DFT results

- Al$_{2}$B$_{2}$Mn [P4/mbm, #127]: HSE (remark: doubtful) formation energy from the elements 0.05 eV per atom
- CrO$_{4}$Sb [Cmmm, #65]: GGA-PBEsol formation energy from the elements -1.73 eV per atom
- Zr3S4Te2 [P3m1], at 6 GPa: HSE06+D3(BJ) calculated E$_{gap}$ 0.00 eV
- Mo$_{3}$Nb$_{4}$W$_{2}$ [P-3m1, #164], ε$_{biax}$ = +1% in the (0001) plane: mBEEF near-Fermi-level density of states (DOS, window half-width ≈ 0.2 eV) 0.569 states/eV per atom
- Ba3CaGe2O9 [P-3m1]: GGA-PBEsol formation energy from the elements -2.31 eV per atom
- Co$_{2}$CrMnZr$_{2}$ [Cmcm, #63], ε$_{biax}$ = -3% in the (100) plane: HSE (remark: doubtful: it relaxed to a cell whose proportions differ from the given one's by over 8%) volume per atom 15.9 Å^3/atom
- As$_{3}$HfLaZn [P2$_{1}$/m, #11], +1.2% uniaxial strain parallel to [001]: PET-MAD-S 1.6 (machine-learned potential) volume per atom 23.0 Å^3/atom
- WS3 [Pbcn]: r2SCAN+D3(BJ) electron effective mass 0.40 mₑ
- Al$_{2}$BaIn$_{2}$O$_{7}$ [P6$_{3}$/m, #176], at 4.5 GPa: GGA-PBEsol calculated E$_{gap}$ 3.23 eV
- HITeZr [R3m, #160]: HSE06+D3(BJ) formation energy from the elements -1.13 eV per atom
- Ir$_{7}$La$_{3}$Pd$_{2}$ [R-3m, #166]: PET-OMat-S (machine-learned potential) G$_{Hill}$ 62.43 GPa, Hill-averaged Young's modulus 167.2 GPa, C$_{11}$ 267.4 GPa, C$_{12}$ 145.2 GPa, C$_{13}$ 109.1 GPa, C$_{33}$ 293.2 GPa
- La$_{2}$MgO$_{6}$Ti [R-3, #148]: TM hole effective mass m$_{h}$* harmonically averaged over directions 1.074 mₑ